Computed values

Si(110)/ZrCoBi(110) interface
functional: r2SCAN+rVV10 with HSE06 band edges
VBO (Si − ZrCoBi): 0.422 eV
CBO (Si − ZrCoBi): 0.242 eV

Au(111)/cubic ZnS(110) junction, fit 2
functional: r2SCAN+rVV10
shortest distance across the interface: 2.46 Å
interface dipole barrier: 0.105 eV

TiS3(001)/Ge(110) junction, fit 2
functional: r2SCAN+rVV10
W_sep: 0.638 J m⁻²
shortest distance across the interface: 2.21 Å
interface dipole barrier: 0.825 eV

Al(110)/AlAs(110) junction
functional: r2SCAN+rVV10
remark: this method failed a lab check: work of separation
W_sep: 1.15 J m⁻²